Simulation summary

compound & case & functional & remark & Nb–O distance (attacked atom to leaving atom) [Å] & interatomic distance from the attacked Nb center to the Br of the reacting molecule [Å] & r(Br_mol···H_transferred) [Å] & O(leaving)–H(transferred) distance [Å] \\
\hline
amorphous phase of Nb$_{2}$O$_{5}$ & reaction Nb-O + HBr → Nb-Br + H-O of one molecule with one Nb-O bond, at one 2.09 Å bond picked for a low transition state, with the attacked Nb bonded to 5 O, and the leaving O to 2 Nb at an angle of 127° to the bond, in the product & r2SCAN+rVV10 & a learned potential made the glass; other bonds change too; the molecule falls apart with no barrier; the attacked bond doesn't fully break & 2.32 & 2.75 & 2.56 & 0.97 \\